Simulation summary

- clean 2×1-reconstructed Si(001) surface, gain peak (mostly the Si-H stretch of SiH2 bonded to C and Ge) in the infrared difference spectrum (after less before, reacting groups only, field normal to the surface, 20 cm-1 line width) of the step SiH3CH3(g) → SiH2CH3* + H* (at the two atoms of one dimer (bare Si and bare Ge)), computational cell 2.4 nm² in area: r2SCAN+rVV10 (remark: not checked against measurements; this method's intensities are noisy on Si and Ge, and weak ones by twofold or more; the product may have lower forms) ΔIIR gained per cell (equal-height single line) 27 km/mol
- bare W(110) surface, reaction MoO2Cl2 → MoO2Cl* + Cl* at a full inhibitor layer of trimethoxy(propyl)silane (bound by Si(nPr)(OMe)3 → SiC5H13O2* + CH2O* + ½ H2; 2.0 per nm²), less one molecule per cell,, 1.48 nm² slab cell, gas phase at 10 Pa: transition-state theory on r2SCAN+rVV10 (remark: not checked against measurements; a higher saddle may lie on the way; from a constrained structure, not a true saddle; the reference layer relaxed to a lower form; with estimated vibrations) log10(r_net / s⁻¹) per site at 250 °C, competing reactions neglected 4.2, log10(r_net / s⁻¹) per site at 400 °C, competing reactions neglected 4.2, log10(r_net / s⁻¹) per site at 550 °C, competing reactions neglected 4.1
- alpha-quartz silicon dioxide, vacancy–Sn defect pair (V(O)–Sn(Si)), charge -1, spin 1/2, about C1 symmetry, nucleus: Si with 3 O at 1.63 to 1.64 Å, 2.7 Å from the atom with the most spin: r2SCAN on HSE06 geometries (remark: the isotropic part lacks core polarization) ²⁹Si isotropic hf coupling (Axx + Ayy + Azz)/3 -836 MHz, b(²⁹Si) (A∥ = a + 2b) -31.8 MHz
- post-reactive complex in the gas-phase abstraction reaction of InF3 with SiCl3 to give InF2 and SiCl3F, calculated as a doublet: PW6B95-D3(BJ)//ωB97X-D3(BJ) (remark: not checked against measurements) enthalpy relative to the separated reactants at 298 K -241.7 kJ/mol
- dissociation of N2H into NH and N in the gas phase, parent molecule: diazenyl radical: r2SCAN-D4//ωB97X-D3(BJ) (remark: not checked against measurements; the neutral has a lower form) bond strength (BDE, 0 K) 5.90 eV
- zinc-blende GaAs (F-43m), B on Ga's site, charge 0, atom: As with 1 B at 2.17 Å and 3 Ga at 2.49 Å, 2.2 Å from the defect: r2SCAN ΔSCF (remark: such values missed their lab check; one k-point can split like atoms by about 0.3 eV) As 3d core-electron binding energy shift (ΔCEBE) relative to the pristine lattice 0.22 eV, As 3d BE shift due to initial-state effects, relative to the perfect lattice 0.23 eV, final-state term of the As 3d CLS (referenced to the defect-free bulk) -0.01 eV
- half-monolayer (2×1) phase of O in triply coordinated sites on Mo(110), surface Mo atom (bonded to 2 O, H and 10 Mo; 1.1 Å below the adsorbate-free surface's top heavy atom) beside reacted HF (split into F (on Mo) and H (on Mo)), at a coverage of 0.89/nm²: RPBE ΔSCF on r2SCAN+rVV10 geometries (remark: its lab check passed, but had no case like this; other products may be lower) Mo 3d5/2 BE (vs. EF, one-point calibration to experiment) 228.28 eV, ΔBE(Mo 3d5/2) vs. the substrate peak 0.38 eV
- tetragonal (P42/nmc) HfO2 with Y on 6.25% of the cation sites and compensating vacancies on 1.56% of the O sites, clamped to the polar phase's (111) plane at +1% biaxial strain, in its own lowest orientation, one quasi-random Hf30Y2O63 cell: LDA (remark: not checked against measurements; the tetragonal cell is distorted, and is tetragonal only on average) average high-frequency dielectric constant ε∞ 5.11
- KTaO3 defect pyrochlore, stress σ = 0: PBEsol (remark: not checked against measurements; the defect-pyrochlore cell's phonons weren't tested) total energy with respect to the perovskite phase 220.4 meV per formula unit
- bare TiN(100), reaction [C4H7O]* + Ru(EtCp)2 → EtCp* + [C4H7O]Ru(EtCp)* (Ru(EtCp)2 = bis(ethylcyclopentadienyl)ruthenium) at a full inhibitor layer of butanal (bound by butanal → C4H7O* + ½ H2; 5.6 per nm²), 1.78 nm² cell, gas at 10 Pa: transition-state theory on rev-vdW-DF2//r2SCAN+rVV10 (remark: not checked against measurements; a structure isn't fully relaxed; from a constrained structure, not a true saddle; the final products' energy is unknown; with estimated vibrations) log10(r_net / s⁻¹) per site at 150 °C, competing reactions neglected -86.0, log10(r_net / s⁻¹) per site at 250 °C, competing reactions neglected -69.7, log10(r_net / s⁻¹) per site at 350 °C, competing reactions neglected -58.6
- Al2O3/Al0.25Ga0.75N(0001) stack, O atom (bonded to 3 Al at 1.76 to 1.93 Å; 4.4 Å from the defect's centre; 1.4 Å into the amorphous Al2O3 from the interface at the N face (000-1) of Al0.25Ga0.75N) at an O vacancy (charge +2; 1.1 Å into the amorphous Al2O3 from the interface at the N face (000-1) of Al0.25Ga0.75N) in a stack: PBEsol ΔSCF on HSE06 geometries (remark: atoms' shifts narrowly missed their lab check; one small model of the interface; the glass has partly ordered; includes a wider rearrangement of the stack) ΔBE(O 1s), final-state component, w.r.t. avg. BE inside defect-free a-Al2O3 -0.11 eV
- amorphous 10:1:1 indium-gallium-zinc oxide, O atom (bonded to 2 In and 1 Ga at 1.83 to 2.30 Å), quenched structure 3, no defects: LAK on r2SCAN geometries (remark: such values missed their lab check; a learned potential made the glass) ¹⁷O quadrupole coupling C_Q (eQV_zz/h) 4.17 MHz